Simulation summary

solute Si(OSiH3)2(NH2)-OSiH3 in liquid H2O, before any attack on the bond shown by the dash by ωB97M-V/SMD//B3LYP-D4 → Si-O WBO (bond to leaving group) 0.70, IAO net charge q(Si) of the central atom 1.90 e, leaving O atom charge (IAO) -1.02 e, HOMO energy -10.132 eV, energy of the lowest unoccupied molecular orbital (which may be diffuse) 0.751 eV
third transition state in the aqueous cleavage of the Si-O bond of SiF3-OSi(CH3)3 (a cluster model of a silylated oxide or low-k film) by water (helped by H3PO4), 3 further explicit waters, etchant at 1 mol/L, associative path; at this point: H transfer by ωB97M-V/SMD//B3LYP-D4 → Si-O WBO (bond to leaving group) 0.50, IAO net charge q(Si) of the central atom 2.01 e, leaving O atom charge (IAO) -0.90 e
first transition state in the aqueous cleavage of the Si-O bond of Si(CH3)3-OSi(OH)3 (a cluster model of a silylated oxide or low-k film) by HF with acetic acid, 3 further explicit waters, etchant at 1 mol/L, its parts already together, associative path; at this point: Si-F forms and 2 H transfers by ωB97M-V/SMD//B3LYP-D4 → Si-O WBO (bond to leaving group) 0.43, IAO net charge q(Si) of the central atom 1.54 e, leaving O atom charge (IAO) -1.01 e, forming-bond Si–F Wiberg index 0.32
second transition state in the aqueous cleavage of the Si-O bond of Si(NH2)(OH)2-OSiH3 (a cluster model of silicon oxynitride) by acid hydrolysis with H3O⁺, 3 further explicit waters, etchant at 1 mol/L, associative path; at this point: H transfer by ωB97M-V/SMD//B3LYP-D4 → Si-O WBO (bond to leaving group) 0.69, IAO net charge q(Si) of the central atom 1.88 e, leaving O atom charge (IAO) -1.02 e